1. F–Si(100)(2×1) with one Si–F bond per dimer atom, surface F atom (bonded to B of the adsorbate; 0.5 Å above the adsorbate-free surface's top heavy atom) beside reacted BCl3 (split into BCl2F (with F from the slab, with no bond to the surface) and Cl (on Si)), adsorption density 0.85 nm⁻²: r2SCAN+rVV10 (remark: other products may be lower) F–B bond length to the adsorbate 1.32 Å
2. hydroxylated monoclinic HfO2(-111), with 2.3 terminal OH and 2.3 bridging OH per nm², F atom (bonded to B) of intact adsorbed BF3, coverage 0.76 per nm²: r2SCAN+rVV10 length of the F–B bond 1.34 Å, height relative to the topmost heavy atom of the surface before adsorption 1.3 Å
3. wurtzite gallium(III) nitride [P6_3mc], nearest-neighbor F_N–B_Ga pair, q = 0, C3v: PBEsol at r2SCAN's lattice bond length r(F–B) in the defect centre 1.450 Å
4. bare, unpassivated amorphous InGaZnO4, F atom (bonded to B; one of 2 alike) of intact adsorbed BF3, adsorption density 0.86 nm⁻²: r2SCAN+rVV10 (remark: one small patch, and a learned potential made the glass) length of the F–B bond 1.34 Å, height relative to the topmost heavy atom of the surface before adsorption 1.7 Å